Calculated properties

| Compound | Symmetry | Case | Method | Remark | Result | expt. |
|---|---|---|---|---|---|---|
| Ca₂GeO₄ | Pnma, No. 62 | - | r²SCAN | without LO-TO splitting | top optical phonon 753 cm-1 | - |
| AgFe₂GaTe₄ | I4̄2m, No. 121 | at 300 K | r²SCAN+rVV10 | - | lattice thermal conductivity within one 100 nm grain (a) 2.1 W/(m K); lattice thermal conductivity within one 100 nm grain (b) 2.1 W/(m K); lattice thermal conductivity within one 100 nm grain (c) 2.0 W/(m K) | - |
| Ti(IO₃)₄ | P1̄, No. 2 | free carriers (electrons) | HSE06 + spin-orbit coupling | - | Seebeck coefficient at 600 K (doping 1e+18 per cm³) -594 μV/K; Seebeck coefficient at 600 K (doping 1e+19 per cm³) -397 μV/K; Seebeck coefficient at 600 K (doping 1e+20 per cm³) -215 μV/K; Seebeck coefficient at 600 K (doping 1e+21 per cm³) -93 μV/K | - |
| AgBF₄ | Pnma, No. 62 | valence-band holes | HSE06 + spin-orbit coupling | The holes are so heavy that they may hop rather than move in bands, which the calculation assumes | Seebeck coefficient at 600 K (doping 1e+18 per cm³) 880 μV/K; Seebeck coefficient at 600 K (doping 1e+19 per cm³) 682 μV/K; Seebeck coefficient at 600 K (doping 1e+20 per cm³) 484 μV/K; Seebeck coefficient at 600 K (doping 1e+21 per cm³) 284 μV/K | - |
| CdZnS₂ | I4̄2d, No. 122 | - | r²SCAN | - | strongest infrared line 250 cm-1; strongest infrared line's intensity 691 km/mol; total infrared intensity 1116 km/mol; highest polar longitudinal frequency 331 cm-1 | - |
| SrIn₂P₂ | P6₃/mmc, No. 194 | - | r²SCAN+rVV10 | - | mean phonon frequency (Sr) 118 cm-1; mean phonon frequency (In) 115 cm-1; mean phonon frequency (P) 257 cm-1 | - |
| Ag2SO3 | P21/c | - | r²SCAN | - | energy above hull 97 meV/atom; cohesive energy 3.66 eV/atom; density 5.59 g/cm³ | density = 5.4 g/cm³ |
| Tl₂CdGeTe₄ | I4̄2m, No. 121 | at 300 K | r²SCAN+rVV10 | - | median speed (heat carriers along the worst direction) 0.75 km/s; median lifetime (heat carriers along the worst direction) 6.8 ps | - |
| Sr4SbAsO | I4mm | holes | r²SCAN + spin-orbit coupling | - | Seebeck coefficient at 900 K (doping 1e+18 per cm³) 630 μV/K; Seebeck coefficient at 900 K (doping 1e+19 per cm³) 433 μV/K; Seebeck coefficient at 900 K (doping 1e+20 per cm³) 243 μV/K; Seebeck coefficient at 900 K (doping 1e+21 per cm³) 96 μV/K | - |
| Ag₂CdSiSe₂S₂ | C2, No. 5 | - | r²SCAN + spin-orbit coupling | The undoped crystal's own electrons and holes change the coefficient by 10 μV/K or more up to 10¹⁸ per cm³ at 900 K, and the second set's often at heavier doping and lower temperature too. Those values hang on the gap, and on giving electrons and holes the same relaxation time. r2SCAN usually makes a gap too narrow. HSE06 gives these bands a gap of 1.70 eV | undoped carriers of each sign (600 K) 9.7e+14 per cm³; undoped carriers of each sign (900 K) 6.6e+16 per cm³ | - |
| YBiTe₃ | P2₁/m, No. 11 | - | r²SCAN+rVV10 | - | rms displacement along one axis at 298 K (Y) 0.114 Å; rms displacement along one axis at 298 K (Bi) 0.133 Å; rms displacement along one axis at 298 K (Te) 0.118 Å | - |
| K₂TiS₃ | C2/c, No. 15 | free carriers (electrons) | HSE06 + spin-orbit coupling | - | Seebeck coefficient at 300 K (doping 1e+18 per cm³) -610 μV/K; Seebeck coefficient at 300 K (doping 1e+19 per cm³) -413 μV/K; Seebeck coefficient at 300 K (doping 1e+20 per cm³) -229 μV/K; Seebeck coefficient at 300 K (doping 1e+21 per cm³) -59 μV/K | - |
| Sr₂Cu₂CoO₂Se₂ | I4/mmm, No. 139 | - | r²SCAN and PBEsol+U | - | static permittivity 19 | - |
| CrMo2Se2S4 | R3m | - | r²SCAN+rVV10 | - | rms displacement at 298 K (Cr, c) 0.092 Å; rms displacement at 298 K (Cr, perpendicular to c) 0.075 Å; rms displacement at 298 K (Mo, c) 0.079 Å; rms displacement at 298 K (Mo, perpendicular to c) 0.059 Å; rms displacement at 298 K (Se, c) 0.092 Å; rms displacement at 298 K (Se, perpendicular to c) 0.083 Å | - |
| EuYbSi₄N₇ | P6₃mc, No. 186 | - | PBEsol+U | has imaginary modes; without LO-TO splitting | top optical phonon 1029 cm-1 | - |
| NaYSiS₄ | P2₁, No. 4 | at 300 K | r²SCAN | - | frequency below which heat is carried (50%) 39 cm-1; frequency below which heat is carried (90%) 256 cm-1 | - |
| CaRhIn₄ | Pmma, No. 51 | - | HSE06 + spin-orbit coupling | - | undoped Seebeck coefficient (c, 300 K) 0 μV/K; undoped Seebeck coefficient (c, 600 K) -1 μV/K; undoped Seebeck coefficient (c, 900 K) -1 μV/K | - |
| Ba₄Mg(CN₂)₄F₂ | P2₁/c, No. 14 | free carriers (electrons) | r²SCAN + spin-orbit coupling | - | Seebeck coefficient at 600 K (doping 1e+18 per cm³) -704 μV/K; Seebeck coefficient at 600 K (doping 1e+19 per cm³) -506 μV/K; Seebeck coefficient at 600 K (doping 1e+20 per cm³) -310 μV/K; Seebeck coefficient at 600 K (doping 1e+21 per cm³) -128 μV/K | - |
| Hg2SO4 | P2/c | electrons | HSE06 + spin-orbit coupling | - | highest power factor over relaxation time (300 K) 3.1 ×10¹⁰ W/(m K² s); highest power factor over relaxation time (600 K) 8.4 ×10¹⁰ W/(m K² s); highest power factor over relaxation time (900 K) 15 ×10¹⁰ W/(m K² s) | - |
| half-Heusler HfPtSn | - | - | r²SCAN | signs depend on the cell's orientation | ions' part of the Pockels coefficient (r41) -0.76 pm/V | - |
| Nb₃S₄ | P6₃/m, No. 176 | - | r²SCAN | - | plasma energy (a) 0.86 eV; plasma energy (c) 2.7 eV | - |
| InGeS₃ | P3̄1m, No. 162 | - | r²SCAN | - | band gap's slope at 300 K (by vibrations at a fixed lattice) -0.54 meV/K; band gap's zero point shift (by vibrations at a fixed lattice) -141 meV; band gap's shift at 300 K (by vibrations at a fixed lattice) -248 meV | - |
| UO₂(H₂AsO₄)₂·H₂O | C2/c, No. 15 | - | r²SCAN+rVV10 and r²SCAN | - | strongest infrared line 2972 cm-1; strongest infrared line's intensity 6683 km/mol; total infrared intensity 22254 km/mol; highest polar longitudinal frequency 3758 cm-1 | - |
| RbSb₂Se₄ | P1̄, No. 2 | free carriers (electrons) | HSE06 + spin-orbit coupling | - | Seebeck coefficient at 300 K (doping 1e+18 per cm³) -517 μV/K; Seebeck coefficient at 300 K (doping 1e+19 per cm³) -321 μV/K; Seebeck coefficient at 300 K (doping 1e+20 per cm³) -141 μV/K; Seebeck coefficient at 300 K (doping 1e+21 per cm³) -47 μV/K | - |
| MgNb₂S₄ | Pnnm, No. 58 | - | r²SCAN | - | hole Frohlich coupling 0.212; hole polaron binding 7.9 meV; hole polaron mass 0.55 m_e; mean longitudinal polar phonon 37 meV | - |
| huebnerite MnWO₄ | - | - | r²SCAN+U | - | mean linear thermal expansion (100 K) 3.9 ppm/K; mean linear thermal expansion (200 K) 6.5 ppm/K; mean linear thermal expansion (300 K) 7.7 ppm/K; mean linear thermal expansion (400 K) 8.3 ppm/K; mean linear thermal expansion (500 K) 8.7 ppm/K; mean linear thermal expansion (700 K) 9.0 ppm/K | linear thermal expansion coefficient = 7.7 10⁻⁶/K |
| As₂Se₂S | R3m, No. 160 | free carriers (electrons) | HSE06 + spin-orbit coupling | - | highest power factor over relaxation time (with a coefficient of at least 100 microvolt per K, 300 K) 10 ×10¹⁰ W/(m K² s) | - |
| Sr₄CrMoO₈ | C2/m, No. 12 | - | r²SCAN+U | - | energy of formation -2.9 eV/atom | - |
| Ho₂HgO₄ | C2/m, No. 12 | - | r²SCAN | - | rms displacement along one axis at 298 K (Ho) 0.066 Å; rms displacement along one axis at 298 K (Hg) 0.086 Å; rms displacement along one axis at 298 K (O) 0.081 Å | - |
| K₂PtBr₄ | P4/mmm, No. 123 | - | r²SCAN+rVV10 and r²SCAN | - | strongest infrared line 80 cm-1; strongest infrared line's intensity 92.0 km/mol; total infrared intensity 322 km/mol; highest polar longitudinal frequency 233 cm-1 | - |
| RbAu3S2 | P-3m1 | - | r²SCAN+rVV10 | - | highest phonon frequency 343 cm-1; highest longitudinal phonon frequency at gamma 342 cm-1; mean phonon frequency 137 cm-1; Debye temperature of the mean phonon frequency 262 K; widest phonon gap 171 cm-1; zero point energy 25.4 meV/atom | - |
| Ba₂Ca₂P₂Se | I4/mmm, No. 139 | valence-band holes | HSE06 + spin-orbit coupling | - | Seebeck coefficient at 900 K (doping 1e+18 per cm³) 562 μV/K; Seebeck coefficient at 900 K (doping 1e+19 per cm³) 470 μV/K; Seebeck coefficient at 900 K (doping 1e+20 per cm³) 277 μV/K; Seebeck coefficient at 900 K (doping 1e+21 per cm³) 112 μV/K | - |